Simulation summary

rhombohedral I6 K1 Li1 Sr2 (R3); r²SCAN+rVV10; K-site V<sub>zz</sub> 0.37 ×10²¹ V/m²; asymmetry parameter of the electric field gradient at K 0.00; absolute value of eQV_zz/h at the potassium nucleus 0.545 MHz; highest NQR transition frequency for K 0.273 MHz; Li-site V<sub>zz</sub> 0.00 ×10²¹ V/m²
triclinic C<sub>5</sub>H<sub>17</sub>N<sub>2</sub>NaO<sub>11</sub>P<sub>2</sub> (P-1); r²SCAN+rVV10; m<sub>e</sub>* (14° from [100]) 2.8 m_0; effective electron mass at 15° to the b* axis 19 m_0
BaBiO3 (R3); r2SCAN meta-GGA; valence-band hole effective mass within the ab plane 3.5 m_0; hole effective mass along the c axis 41 m_0
tetragonal Ag1 Ba2 Rh3 Sn4 (P-4m2); r2SCAN meta-GGA; imaginary part of the interband dielectric function at 3 eV 6.5; imaginary part of the interband dielectric function at 5 eV 6.1
rhombohedral B2 O6 Sr1 U1 (R-3); r²SCAN+U; magnitude of the spin contribution to the uranium magnetic moment in the presence of SOC 1.62 Bohr magnetons; total spin moment (SOC included) 1.91 μB per formula unit
rhombohedral Be1 K4 P2 (R-3m); r²SCAN+rVV10; bulk modulus B<sub>0</sub> 20 GPa
hexagonal ordered Rb<sub>0.125</sub>Li<sub>0.875</sub>Ge (P6<sub>3</sub>mc); r2SCAN meta-GGA; E_above_hull 34 meV atom⁻¹; cohesive energy of the solid 2.95 eV per atom; density 3.54 g cm⁻³
monoclinic As1 Ba4 I2 Sb1 (P2/m); r²SCAN+rVV10 shifted to the HSE06 gap; computed offset of the absorption onset above the band gap 0.16 eV; photon energy hν at the 10 per micron onset of direct absorption 2.36 eV; direct optical absorption coefficient α at λ = 589 nm 8.2 per μm; ideal solar conversion efficiency of a 0.5 micron thick PV cell without phonon-assisted absorption 28.1 %
trigonal Ag1 B2 F8 Li1 (P-3m1); r2SCAN meta-GGA; K/μ 2.38; longitudinal sound velocity 4.29 km/s; transverse sound velocity 2.23 km/s; average speed of sound 2.49 km/s; Debye temperature (Θ<sub>D</sub>) 325 K; theoretical minimum κ<sub>L</sub> 0.93 W/(m K)
monoclinic C<sub>13</sub>H<sub>19</sub>N<sub>3</sub>O<sub>5</sub> (P2<sub>1</sub>); r²SCAN+rVV10; effective mass of electrons 11.00 m_0
triclinic Cl6 Ga1 Ti1 Tl2 (P-1); r²SCAN+U+rVV10; E_above_hull 62 meV atom⁻¹; density 4.53 g cm⁻³; formation enthalpy with spin-orbit coupling -1.337 eV per atom
tetragonal Ga1 Si2 Sr5 (I4/mcm); r2SCAN meta-GGA; smallest silicon–silicon separation d<sub>min</sub> 2.45 Å; shortest Sr–Si distance 3.27 Å; shortest Sr–Ga distance 3.51 Å
Ag4Ga (I4/m); r2SCAN meta-GGA; mean Bader basin volume V<sub>Bader</sub> of Ag 17.4 Å³; mean Bader basin volume V<sub>Bader</sub> of Ga 15.6 Å³
BaV2O6 (C2/m); r2SCAN meta-GGA; 5p orbital population per Ba atom (occupied states) 5.8; mean energy of the filled barium 5p states measured from the valence band edge -10.50 eV; 3d orbital population per V atom (occupied states) 2.9; mean energy of the filled vanadium 3d states measured from the valence band edge -3.26 eV; 2p orbital population per O atom (occupied states) 4.8; mean energy of the filled oxygen 2p states measured from the valence band edge -2.27 eV
monoclinic Ac1 Be1 Br1 F4 (C2/m); r2SCAN meta-GGA; mean Bader basin volume V<sub>Bader</sub> of Be 1.3 Å³; mean Bader basin volume V<sub>Bader</sub> of Ac 22.6 Å³; mean Bader basin volume V<sub>Bader</sub> of Br 38.1 Å³; mean Bader basin volume V<sub>Bader</sub> of F 15.9 Å³
monoclinic C<sub>6</sub>H<sub>3</sub>Ag<sub>2</sub>ClO<sub>4</sub>S (P2<sub>1</sub>/c); r²SCAN+rVV10; effective mass of electrons along the crystallographic b axis 0.97 m_0; m<sub>e</sub>* along c 1.1 m_0